Computed values

## CaZnGa3 in No. 119
DFT (r2SCAN) results
phonon energy at which the cumulative resistivity at 77 K reaches 50% of its total: 9.8 meV

## MgCu2 in Fd-3m
DFT (r2SCAN) results
phonon energy at which the cumulative resistivity at 77 K reaches 50% of its total: 14 meV

## YZnSn in No. 194
DFT (r2SCAN) results
phonon energy at which the cumulative resistivity at 77 K reaches 50% of its total: 14 meV

## LuNiGe2 in No. 63
DFT (r2SCAN) results
phonon energy at which the cumulative resistivity at 77 K reaches 50% of its total: 10 meV

## Y8C3O in No. 166
DFT (r2SCAN) results
phonon energy at which the cumulative resistivity at 77 K reaches 50% of its total: 17 meV

## Hf3B4 in No. 71
PBEsol+SOC results
phonon energy at which the cumulative resistivity at 77 K reaches 50% of its total: 18 meV

## B2 ScCu in No. 221
DFT (r2SCAN) results
phonon energy at which the cumulative resistivity at 77 K reaches 50% of its total: 8.0 meV

## Zr3Rh4 in No. 148
DFT (r2SCAN) results
phonon energy at which the cumulative resistivity at 77 K reaches 50% of its total: 7.3 meV

## DyRhIn5 in No. 123
DFT (r2SCAN) results
phonon energy at which the cumulative resistivity at 77 K reaches 50% of its total: 11 meV

## Y3Ni2Ge3 in No. 63
DFT (r2SCAN) results
phonon energy at which the cumulative resistivity at 77 K reaches 50% of its total: 14 meV

## HoCu4Ag in No. 216
DFT (r2SCAN) results
phonon energy at which the cumulative resistivity at 77 K reaches 50% of its total: 14 meV

## Hf2NbTe2 in No. 139
DFT (r2SCAN) results
phonon energy at which the cumulative resistivity at 77 K reaches 50% of its total: 13 meV

## ScIr3B in No. 221
PBEsol+SOC results
phonon energy at which the cumulative resistivity at 77 K reaches 50% of its total: 11 meV

## Nb7B4C4 in Immm
DFT (r2SCAN) results
phonon energy at which the cumulative resistivity at 77 K reaches 50% of its total: 19 meV

## RhPdGe2 in No. 26
DFT (r2SCAN) results
phonon energy at which the cumulative resistivity at 77 K reaches 50% of its total: 9.1 meV

## beta-ZrSi in No. 63
DFT (r2SCAN) results
phonon energy at which the cumulative resistivity at 77 K reaches 50% of its total: 21 meV

## PaPt3 in No. 194
DFT (r2SCAN) results
phonon energy at which the cumulative resistivity at 77 K reaches 50% of its total: 9.0 meV

## Hf2GaSb3 in No. 115
DFT (r2SCAN) results
phonon energy at which the cumulative resistivity at 77 K reaches 50% of its total: 13 meV

## HoPt in Pnma
DFT (r2SCAN) results
phonon energy at which the cumulative resistivity at 77 K reaches 50% of its total: 9.4 meV

## Ca2Ni3Cu in No. 166
DFT (r2SCAN) results
phonon energy at which the cumulative resistivity at 77 K reaches 50% of its total: 17 meV

## δ-Ni2Al3
DFT (r2SCAN) results
phonon energy at which the cumulative resistivity at 77 K reaches 50% of its total: 24 meV

## half-Heusler MgNiSb in No. 216
PBEsol+SOC results
phonon energy at which the cumulative resistivity at 77 K reaches 50% of its total: 16 meV

## NbW5 in Cmmm
DFT (r2SCAN) results
phonon energy at which the cumulative resistivity at 77 K reaches 50% of its total: 20 meV

## YPd3S4 in No. 223
DFT (r2SCAN) results
phonon energy at which the cumulative resistivity at 77 K reaches 50% of its total: 9.6 meV

## SrMgIn3 in No. 119
DFT (r2SCAN) results
phonon energy at which the cumulative resistivity at 77 K reaches 50% of its total: 6.8 meV

## RhGe in Pnma
DFT (r2SCAN) results
phonon energy at which the cumulative resistivity at 77 K reaches 50% of its total: 8.9 meV

## BaPtGe in No. 198
PBEsol+SOC results
phonon energy at which the cumulative resistivity at 77 K reaches 50% of its total: 9.3 meV

## La2RhN3 in Immm
DFT (r2SCAN) results
phonon energy at which the cumulative resistivity at 77 K reaches 50% of its total: 15 meV

## C15 CaPd2 in Fd-3m
DFT (r2SCAN) results
phonon energy at which the cumulative resistivity at 77 K reaches 50% of its total: 9.4 meV

## YB12 in No. 225
DFT (r2SCAN) results
phonon energy at which the cumulative resistivity at 77 K reaches 50% of its total: 22 meV

## ScAu3 in No. 59
DFT (r2SCAN) results
phonon energy at which the cumulative resistivity at 77 K reaches 50% of its total: 8.1 meV

## NaCl-type InAs
DFT (r2SCAN) results
phonon energy at which the cumulative resistivity at 77 K reaches 50% of its total: 8.9 meV